First-principles data

[r2SCAN+rVV10] AlSb, I substituting for Sb: QTAIM charge of the I atom with the defect in the +2 charge state = -0.79 e, QTAIM charge of the I atom with the defect in the 0 charge state = -0.80 e